DFT results

Crystal & Symmetry & System & Functional & Result \\
\hline
TaNbN$_2$ & P-6 & [11-20]–[1-100] shear strain: +0.75% & GGA-PBEsol & mean NN distance 2.073 Å; shortest Nb–neighbor distance in the first coordination shell 2.040 Å; longest Nb–neighbour distance in the first coordination sphere 2.171 Å \\
boron nitride (BN) & - & 2D slab, uniaxial strain of +1.2% parallel to the shortest primitive vector & GGA-PBE & mean NN distance 1.450 Å; distance between the outermost atomic planes 0.000 Å; shortest B–neighbor distance in the first coordination shell 1.450 Å; longest B–neighbour distance in the first coordination sphere 1.460 Å; in-plane strain perpendicular to the loading direction -0.263 % \\
RbNaLi$_2$O$_2$ & Pmn2$_1$ & uniaxial ε_[001] = +2.4%, ε$_⊥$ = 0 & GGA-PBEsol & mean NN distance 2.102 Å; shortest Na–neighbor distance in the first coordination shell 2.247 Å; longest Na–neighbour distance in the first coordination sphere 2.496 Å \\
ScYAl$_2$O$_6$ & R3 & constrained to the ScInAl$_2$O$_6$ lattice & GGA-PBEsol & mean NN distance 1.925 Å; average Y-site bond length (6 nearest neighbors) 2.306 Å \\
strontium sulfide (SrS) & Fm-3m & constrained to the SrSe lattice & GGA-PBE & mean NN distance 3.151 Å; average S-site bond length (6 nearest neighbors) 3.151 Å \\
BaMg$_2$Pb$_2$ & P4/nmm & under biaxial strain of +1.5% in the (001) plane, other dimensions fixed & GGA-PBEsol & mean NN distance 3.095 Å; shortest Ba–neighbor distance in the first coordination shell 3.809 Å; longest Ba–neighbour distance in the first coordination sphere 3.967 Å \\
BaPbHf$_2$O$_6$ & P4/mmm & under biaxial strain of -3% in the (001) plane, other dimensions fixed & DFT-LDA & mean NN distance 2.157 Å; shortest Hf–neighbor distance in the first coordination shell 1.981 Å; longest Hf–neighbour distance in the first coordination sphere 2.059 Å \\
Bi$_2$InSbTe$_6$ & - & 2D slab, +0.5% in-plane biaxial strain & GGA-PBE & mean NN distance 3.042 Å; distance between the outermost atomic planes 7.411 Å; shortest Sb–neighbor distance in the first coordination shell 2.960 Å; longest Sb–neighbour distance in the first coordination sphere 3.251 Å \\